DFT results

Q: What does HSE06, on the structure from r2SCANh, of the electrons alone, at long wavelengths give for TaTl3O4 (Imm2)?
A: The n (HSE06) is 2.097 and the Δn (HSE06) is 0.029.

Q: What does HSE06, on the structure from B3LYP, of the electrons alone, at long wavelengths give for TiCaO3 (R-3c)?
A: The n (HSE06) is 2.246 and the Δn (HSE06) is 0.017.
Experiment gives TiCaO3 (Pnma) a refractive index of 2.35 (average over directions). Experiment gives TiCaO3 (perovskite, orthorhombic, Pnma) a size of the birefringence of 0.002 (single crystal, at 589 nm).

Q: What does HSE06, on the structure from r2SCAN+U, of the electrons alone, at long wavelengths give for V3CaO8 (P21/m)?
A: The n (HSE06) is 3.209 and the Δn (HSE06) is 2.128.

Q: What does HSE06, on the structure from r2SCAN, of the electrons alone, at long wavelengths give for In3GaO6 (R-3)?
A: The n (HSE06) is 1.994 and the Δn (HSE06) is 0.028.

Q: What does HSE06, on the structure from r2SCAN, of the electrons alone, at long wavelengths give for GaBa3N3 (P63/m)?
A: The n (HSE06) is 2.415 and the Δn (HSE06) is 0.390.

Q: What does HSE06, on the structure from r2SCAN+U, of the electrons alone, at long wavelengths give for Fe2O(PO4) (C2/c)?
A: The n (HSE06) is 2.772 and the Δn (HSE06) is 1.168.

Q: What does HSE06, on the structure from r2SCAN, of the electrons alone, at long wavelengths give for MoYN3 (C2/c)?
A: The n (HSE06) is 2.587 and the Δn (HSE06) is 0.221.

Task: estimate the HSE06, on the structure from r2SCAN+U, of the electrons alone, at long wavelengths result for V3Sr2O9 (Cc).
Answer: n (HSE06) 1.964 and Δn (HSE06) 0.043

Task: estimate the HSE06, on the structure from r2SCAN+U, of the electrons alone, at long wavelengths result for MnLaSrSbO6 (Pc).
Answer: n (HSE06) 2.006 and Δn (HSE06) 0.018

Q: What does HSE06, on the structure from r2SCAN+U, of the electrons alone, at long wavelengths give for alpha-V2O5 (Pmmn)?
A: The n (HSE06) is 2.124 and the Δn (HSE06) is 0.431.
As measured, it has a refractive index of 2.42.

Q: What does HSE06, on the structure from r2SCAN, of the electrons alone, at long wavelengths give for CuCsO (Cmcm)?
A: The n (HSE06) is 1.812 and the Δn (HSE06) is 0.304.

Task: estimate the HSE06, on the structure from r2SCANh, of the electrons alone, at long wavelengths result for AlIn2N3 (Cmc21).
Answer: n (HSE06) 2.369 and Δn (HSE06) 0.021